Simulation summary

DFT-PBE predicts that gadolinium iridium tin boride (GdIr6SnB2) (space group P4/mmm) has a net magnetic moment μ of 0.00 μB per atom.
DFT-r2SCAN gives PaRu3B (space group Pm-3m) a net magnetic moment μ of 0.00 μB per atom.
r2SCAN+rVV10 predicts that ArNi2O4 (space group R-3m) has a net magnetic moment μ of 0.00 μB per atom.
r2SCAN+U+rVV10 gives alpha-PbCl2-type MnF2 a net magnetic moment μ of 0.00 μB per atom.
DFT-r2SCAN predicts that LiCN (space group R3m) has a net magnetic moment μ of 0.00 μB per atom.
DFT-r2SCAN gives K2NaOF (space group P4/nmm) a net magnetic moment μ of 0.00 μB per atom.
DFT-r2SCAN predicts that Eu2MoO4S2 (space group I-42m) has a net magnetic moment μ of 0.00 μB per atom.
r2SCAN+rVV10 predicts that cerium gallium iodide (CeGaI) (space group P-3m1) has a net magnetic moment μ of 0.00 μB per atom.
DFT-r2SCAN predicts that CsLiSe (space group P213) has a net magnetic moment μ of 0.00 μB per atom.
DFT-r2SCAN predicts that copper beryllium indium sulfide (CuBeInS3) (space group P21) has a net magnetic moment μ of 0.00 μB per atom.
r2SCAN+U gives K2VO(P2O7) (space group P4bm) a net magnetic moment μ of 0.00 μB per atom.
DFT-r2SCAN gives indium niobium oxide (InNbO4) (space group P2/c) a net magnetic moment μ of 0.00 μB per atom.
r2SCAN+rVV10 predicts that RbLiMn2Bi2 (space group P4/nmm) has a net magnetic moment μ of 0.00 μB per atom.
r2SCAN+U gives chromium titanium oxide (CrTi2O5) (space group Pmma) a net magnetic moment μ of 0.00 μB per atom.
r2SCAN+U gives Mn2SeO6 (space group P312) a net magnetic moment μ of 0.89 μB per atom.
DFT-r2SCAN gives protactinium technetium carbide (PaTc3C) (space group Pm-3m) a net magnetic moment μ of 0.00 μB per atom.
DFT-HSE06 predicts that Lu4Zr2O7N2 (space group C2/m) has a net magnetic moment μ of 0.00 μB per atom.
r2SCANh gives alpha-ZrNI a net magnetic moment μ of 0.00 μB per atom.
r2SCAN+U gives manganese chromium chloride (Mn2CrCl6) (space group Pnnm) a net magnetic moment μ of 0.00 μB per atom.
r2SCAN+U+rVV10 predicts that RbNiCl3 (space group P63/mmc) has a net magnetic moment μ of 0.00 μB per atom.
r2SCAN+rVV10 gives cesium bismuth chloride (CsBiCl6) (space group R-3m) a net magnetic moment μ of 0.00 μB per atom.
r2SCAN+rVV10 predicts that MnTa2NbS8 (space group Pmm2) has a net magnetic moment μ of 0.00 μB per atom.
r2SCAN+rVV10 predicts that palladium platinum selenide (PdPtSe2) (space group Pmna) has a net magnetic moment μ of 0.00 μB per atom.
DFT-r2SCAN predicts that SrPd2B2C (space group I4/mmm) has a net magnetic moment μ of 0.00 μB per atom.